Simulation summary

compound	functional	remark	result
H atom transfer from adsorbed AlH(CH3)F to the Al-terminated Al3Ta(110) surface, leaving Al(CH3)F*	harmonic transition-state theory on rev-vdW-DF2	this method missed its lab check on barriers	log10(kf/s⁻¹) at 200 °C 7.2; log10(kf/s⁻¹) at 300 °C 8.4; log10(kf/s⁻¹) at 400 °C 9.3; log10 of the reaction probability per gas-surface collision at 300 °C 0.0
the reaction Rh(PF3)3* → Rh(PF3)2* + PF3* on Rh(111)	harmonic transition-state theory on r2SCAN+rVV10//rev-vdW-DF2	the same calculation in rev-vdW-DF2 missed its lab check on barriers; a bond is so stretched that an adsorbate may be little more than its pieces; the path may not begin at the reactant's pose; no saddle, as the path falls straight to the products; the slab's lower magnetic state isn't used	log10(kf/s⁻¹) at 200 °C 11.0; log10(kf/s⁻¹) at 300 °C 11.3; log10(kf/s⁻¹) at 400 °C 11.5
SiCl2CH2CHCH2* → CH2CHCH2* + SiCl2* on Si-terminated IrSi(011) (b < a < c)	harmonic transition-state theory on rev-vdW-DF2	this method missed its lab check on barriers	log10(kf/s⁻¹) at 200 °C 5.5; log10(kf/s⁻¹) at 300 °C 7.0; log10(kf/s⁻¹) at 400 °C 8.0; log10 of the reverse reaction rate per site in s⁻¹ at unit coverages and 300 °C 3.9
elementary step cyclo[C(C(CH2)2)CCHC(CH3)CHCH]* + O* -> cyclo[C(C(CH)(CH2))CCHC(CH3)CHCH]* + OH* on the Ru(10-15) surface	harmonic transition-state theory on r2SCAN+rVV10//rev-vdW-DF2	the same calculation in rev-vdW-DF2 missed its lab check on barriers	log10 of the forward rate constant in s⁻¹ at 200 °C, per site at unit coverages -1.2; log10 of the forward rate constant in s⁻¹ at 300 °C, per site at unit coverages 1.3; log10 of the forward rate constant in s⁻¹ at 400 °C, per site at unit coverages 3.1; log10 of the reverse reaction rate per site in s⁻¹ at unit coverages and 300 °C 1.1